{"compound": "reaction chd* → cyclo[CH2CHCHCHCHCH]* + H* on Mo(110) precovered with 10.7 O per nm²", "system": "1.12 nm² cell, chd: 1,3-cyclohexadiene", "method": "harmonic transition-state theory on optB88-vdW//rev-vdW-DF2", "remark": "the same calculation in rev-vdW-DF2 missed its lab check on clean surfaces' barriers; the layer rearranges into a higher form than its reference, and a lower one may exist; the layer has a lower arrangement that the search missed; may be too fast, as any rise to the separated fragments isn't counted", "log10 of the forward rate constant in s⁻¹ (200 °C)": 9.6, "log10 of the forward rate constant in s⁻¹ (300 °C)": 10.1, "log10 of the forward rate constant in s⁻¹ (400 °C)": 10.5}
{"compound": "Ru(hfac)(ads) + H(ads) → Ru(ads) + Hhfac(ads) on Ru(0001)", "system": "Hhfac: hexafluoroacetylacetone (enol), hfac: hexafluoroacetylacetonate", "method": "harmonic transition-state theory on RPBE//rev-vdW-DF2", "remark": "the barrier may be far too high, as the path may not begin at the reactant's lowest pose; an earlier saddle may be higher", "log10 of the forward rate constant in s⁻¹ (200 °C, per site at unit coverages)": -0.7, "log10 of the forward rate constant in s⁻¹ (300 °C, per site at unit coverages)": 1.8, "log10 of the forward rate constant in s⁻¹ (400 °C, per site at unit coverages)": 3.6, "log10 of the backward rate constant in s⁻¹ (300 °C, per site at unit coverages)": 4.3}
{"compound": "reaction CHCHCHCHCCH2C* + O* → CHCCHCHCCH2C* + OH* on the Ir(100) surface", "method": "harmonic transition-state theory on rev-vdW-DF2", "remark": "this method missed its lab check on barriers", "log10 of the forward rate constant in s⁻¹ (200 °C, per site at unit coverages)": -1.2, "log10 of the forward rate constant in s⁻¹ (300 °C, per site at unit coverages)": 1.4, "log10 of the forward rate constant in s⁻¹ (400 °C, per site at unit coverages)": 3.2, "log10 of the backward rate constant in s⁻¹ (300 °C, per site at unit coverages)": -3.9}
{"compound": "the reaction SiCl4* → SiCl3* + Cl* on Si-terminated Mo3Si(110) precovered with 8.9 Si per nm²", "system": "1.35 nm² cell", "method": "harmonic transition-state theory on r2SCAN+rVV10//rev-vdW-DF2", "remark": "the same calculation in rev-vdW-DF2 missed its lab check on clean surfaces' barriers; may be too fast, as any rise to the separated fragments isn't counted", "log10 of the forward rate constant in s⁻¹ (200 °C)": -0.6, "log10 of the forward rate constant in s⁻¹ (300 °C)": 1.7, "log10 of the forward rate constant in s⁻¹ (400 °C)": 3.2, "log10 of the reaction probability per collision from the gas (300 °C)": -10.1}
{"compound": "Pt(PF3)2* fragmentation step giving Pt(PF3)* + PF3* on an Pt(111) slab", "method": "harmonic transition-state theory on RPBE//rev-vdW-DF2", "remark": "the barrier may be far too high, as the top wasn't joined to the reactant; no saddle, as the path falls straight to the products", "log10 of the forward rate constant in s⁻¹ (200 °C)": 6.3, "log10 of the forward rate constant in s⁻¹ (300 °C)": 7.3, "log10 of the forward rate constant in s⁻¹ (400 °C)": 8.0, "log10 of the backward rate constant in s⁻¹ (300 °C, per site at unit coverages)": 7.2}
{"compound": "reaction Cu(hfac)(cod)* → Cu(CF3C(O)CC(CF3)O)(cod)* + H* on Al-terminated θ-CuAl2(001) precovered with 15.9 Al per nm²", "system": "1.83 nm² cell, cod: 1,5-cyclooctadiene, hfac: hexafluoroacetylacetonate", "method": "harmonic transition-state theory on RPBE//rev-vdW-DF2", "remark": "the surface itself rearranges; may be too fast, as any rise to the separated fragments isn't counted", "log10 of the forward rate constant in s⁻¹ (200 °C)": -13.7, "log10 of the forward rate constant in s⁻¹ (300 °C)": -9.0, "log10 of the forward rate constant in s⁻¹ (400 °C)": -5.7, "log10 of the reaction probability per collision from the gas (300 °C)": -20.6}
{"compound": "the reaction SiH3F* → SiH3* + F* on Si-terminated HfSi(210) (axes b < c < a)", "method": "harmonic transition-state theory on RPBE//rev-vdW-DF2", "log10 of the forward rate constant in s⁻¹ (200 °C)": 6.4, "log10 of the forward rate constant in s⁻¹ (300 °C)": 7.5, "log10 of the forward rate constant in s⁻¹ (400 °C)": 8.3, "log10 of the backward rate constant in s⁻¹ (300 °C, per site at unit coverages)": 4.6, "log10 of the reaction probability per collision from the gas (300 °C)": -2.9}
{"compound": "dissociation of adsorbed SiH3CH3 into SiH2CH3* and H* on Si-terminated CoSi2(111) bearing 1.8 PF3 per nm²", "system": "slab area 1.12 × 10⁻¹⁴ cm² per cell", "method": "harmonic transition-state theory on r2SCAN+rVV10//rev-vdW-DF2", "remark": "the same calculation in rev-vdW-DF2 missed its lab check on clean surfaces' barriers", "log10 of the forward rate constant in s⁻¹ (200 °C)": 8.6, "log10 of the forward rate constant in s⁻¹ (300 °C)": 9.1, "log10 of the forward rate constant in s⁻¹ (400 °C)": 9.5, "log10 of the backward rate constant in s⁻¹ (300 °C, per site at unit coverages)": -0.2}
{"compound": "CHCC* → CCC* + H*, Al/Cu-terminated η2-CuAl(001), axes b < c < a", "method": "harmonic transition-state theory on r2SCAN+rVV10//rev-vdW-DF2", "remark": "the same calculation in rev-vdW-DF2 missed its lab check on barriers", "log10 of the forward rate constant in s⁻¹ (200 °C)": -9.9, "log10 of the forward rate constant in s⁻¹ (300 °C)": -5.8, "log10 of the forward rate constant in s⁻¹ (400 °C)": -2.9, "log10 of the backward rate constant in s⁻¹ (300 °C, per site at unit coverages)": 6.1}
{"compound": "reaction Ru(tmm)(CO)3* → Ru(CH2C(CH)CH2)(CO)3* + H* on Al-terminated RuAl(100) precovered with 14.9 Al per nm²", "system": "1.61 nm² cell, tmm: trimethylenemethane", "method": "harmonic transition-state theory on optB88-vdW//rev-vdW-DF2", "remark": "the same calculation in rev-vdW-DF2 missed its lab check on clean surfaces' barriers; the surface itself rearranges; an adsorbed state may be short-lived; the layer is metastable; a lower path, on which other bonds change too, may exist; may be too fast, as any rise to the separated fragments isn't counted", "log10 of the forward rate constant in s⁻¹ (200 °C)": -6.7, "log10 of the forward rate constant in s⁻¹ (300 °C)": -2.6, "log10 of the forward rate constant in s⁻¹ (400 °C)": 0.2}
{"compound": "SiF3I* → SiF2I* + F* on the Ni/Si-terminated NiSi(010) surface (lattice parameters b < a < c)", "method": "harmonic transition-state theory on RPBE//rev-vdW-DF2", "remark": "the path may rise further; only an estimate, as no saddle converged; the reactant is unbound in this method, so this means little", "log10 of the forward rate constant in s⁻¹ (200 °C)": 7.0, "log10 of the forward rate constant in s⁻¹ (300 °C)": 7.9, "log10 of the forward rate constant in s⁻¹ (400 °C)": 8.5}
{"compound": "reaction Pt(CH3)3(Cp)* → Pt(CH2)(CH3)2(Cp)* + H* on Si-terminated PtSi(011) (axes b < a < c) precovered with 3.8 N(CH3)2 per nm²", "system": "slab area 1.58 × 10⁻¹⁴ cm² per cell", "method": "harmonic transition-state theory on rev-vdW-DF2", "remark": "this method missed its lab check on clean surfaces' barriers; may be too fast, as any rise to the separated fragments isn't counted", "log10 of the forward rate constant in s⁻¹ (200 °C)": -4.0, "log10 of the forward rate constant in s⁻¹ (300 °C)": -1.1, "log10 of the forward rate constant in s⁻¹ (400 °C)": 0.9, "log10 of the reaction probability per collision from the gas (300 °C, if the layer doesn't block it)": -15.2}
{"compound": "reaction Si2Cl6* → 2 SiCl3* on Si-terminated TaSi2(10-12) precovered with 2.6 N(CH3)2 per nm²", "system": "slab area 1.53 × 10⁻¹⁴ cm² per cell", "method": "harmonic transition-state theory on optB88-vdW//rev-vdW-DF2", "remark": "the same calculation in rev-vdW-DF2 missed its lab check on clean surfaces' barriers; a lower path, on which other bonds change too, may exist; only an estimate, as no saddle converged; may be too fast, as any rise to the separated fragments isn't counted", "log10 of the forward rate constant in s⁻¹ (200 °C)": -1.4, "log10 of the forward rate constant in s⁻¹ (300 °C)": 1.1, "log10 of the forward rate constant in s⁻¹ (400 °C)": 2.9, "log10 of the reaction probability per collision from the gas (300 °C, if the layer doesn't block it)": -8.0}
{"compound": "reaction NiCp(NO)* → Ni(cyclo[CCHCHCHCH])(NO)* + H* on Ni-terminated δ-Ni2Si(100) (axes b < a < c) precovered with 3.8 Cl per nm²", "system": "slab area 1.05 × 10⁻¹⁴ cm² per cell", "method": "harmonic transition-state theory on rev-vdW-DF2", "remark": "this method missed its lab check on clean surfaces' barriers; the layer rearranges into a higher form than its reference, and a lower one may exist; an adsorbate's ring lies on the surface, and has nearly left its metal; no saddle was found on the path; may be too fast, as any rise to the separated fragments isn't counted", "log10 of the forward rate constant in s⁻¹ (200 °C)": -1.3, "log10 of the forward rate constant in s⁻¹ (300 °C)": 1.4, "log10 of the forward rate constant in s⁻¹ (400 °C)": 3.3}
{"compound": "elementary step cyclo[CCH(O)CH2CH2CCHCH2CH2]* + O* -> cyclo[CCH(O)CH2CH2CCHCHCH2]* + OH* on the Rh(100) surface", "method": "harmonic transition-state theory on optB88-vdW//rev-vdW-DF2", "remark": "the same calculation in rev-vdW-DF2 missed its lab check on barriers; a lower path, on which other bonds change too, may exist", "log10 of the forward rate constant in s⁻¹ (200 °C, per site at unit coverages)": -0.7, "log10 of the forward rate constant in s⁻¹ (300 °C, per site at unit coverages)": 1.7, "log10 of the forward rate constant in s⁻¹ (400 °C, per site at unit coverages)": 3.4, "log10 of the backward rate constant in s⁻¹ (300 °C, per site at unit coverages)": -3.0}
{"compound": "reaction Ni(Me-amd)2* + H* → Ni(Me-amd)* + HMe-amd* on Ni(111)", "system": "HMe-amd: N,N'-dimethylacetamidine, Me-amd: N,N'-dimethylacetamidinate", "method": "harmonic transition-state theory on optB88-vdW//rev-vdW-DF2", "remark": "the same calculation in rev-vdW-DF2 missed its lab check on barriers; the saddle is only one stage's, and another may be higher; DFT didn't follow the whole path", "log10 of the forward rate constant in s⁻¹ (200 °C, per site at unit coverages)": 0.0, "log10 of the forward rate constant in s⁻¹ (300 °C, per site at unit coverages)": 2.7, "log10 of the forward rate constant in s⁻¹ (400 °C, per site at unit coverages)": 4.7, "log10 of the backward rate constant in s⁻¹ (300 °C, per site at unit coverages)": 6.0}